Computed values

Within MACE-MPA-0 (machine-learned potential), the (11-20) surface plane of Cd1 Mg1 S1 Se1 (P3m1, trigonal) (film thickness 12.5 Å) is found to have a surface energy of 0.3 J/m2.
Cd4 Mg4 Se3 Te5 (Pm, monoclinic) was studied in DFT-PBEsol, where its harmonic mean of the directional hole effective masses equals 0.344 m₀.
Within SevenNet-l3i5 (machine-learned potential), the (110) surface plane of O2 Si1 (I-4, tetragonal) (film thickness 18.8 Å) is found to have a surface energy of 1.6 J/m2. Experiment gives O2 Si1 (amorphous) a mean surface energy of 0.259 J/m² (296 K, heat of solution).
The (100) surface plane of Mg5 S4 Te1 (I-4m2, tetragonal) (film thickness 8.3 Å) was studied in DFT-PBEsol, where its electron affinity χ equals 3.3 eV.